Calculated properties

1. RbCa<sub>2</sub>As<sub>5</sub> (space group Cmc2<sub>1</sub>): r²SCAN+rVV10 formation energy from the elements -0.77 eV per atom
2. Ti4Al3C6 (space group P63/mmc): r2SCAN formation energy from the elements -0.65 eV per atom
3. KYGeS4 (space group #4): r2SCAN formation energy from the elements -1.46 eV per atom
4. Y<sub>4</sub>ZrSi<sub>3</sub> (space group P-31m): r2SCAN formation energy from the elements -0.77 eV per atom
5. CaO2 (space group I4/mmm): HSE06 formation energy from the elements -1.89 eV per atom; vs expt.: formation enthalpy -2.255 eV/atom (C11, 298.15 K)
6. Y<sub>3</sub>AsTe<sub>2</sub> (space group C2/m): r²SCAN+rVV10 formation energy from the elements -1.71 eV per atom
7. In<sub>2</sub>GaP<sub>3</sub> (space group I-4m2): r2SCAN formation energy from the elements -0.40 eV per atom
8. BeGeAsP (space group Cc): r2SCAN formation energy from the elements -0.29 eV per atom
9. Cu<sub>8</sub>Al<sub>15</sub>SiO<sub>32</sub> (space group C2/m): r²SCAN+U formation energy from the elements -2.61 eV per atom
10. RuIr<sub>8</sub> (space group I4/mmm): r2SCAN formation energy from the elements -0.03 eV per atom
11. Mg6Cu2In (space group Immm): r2SCAN formation energy from the elements -0.08 eV per atom
12. CaIr (space group R-3m): r²SCAN+rVV10 formation energy from the elements -0.27 eV per atom
13. orthorhombic samarium aluminate: HSE06 formation energy from the elements -3.43 eV per atom; vs expt.: formation enthalpy -1790 kJ/mol (perovskite, 298 K)
14. cubic sodium selenoantimonate: r²SCAN+rVV10 formation energy from the elements -0.88 eV per atom
15. Ba<sub>2</sub>GeAs<sub>2</sub> (space group P2<sub>1</sub>/c): r2SCAN formation energy from the elements -1.10 eV per atom
16. Pu<sub>2</sub>Sn (space group P6<sub>3</sub>/mmc): r2SCAN formation energy from the elements -0.59 eV per atom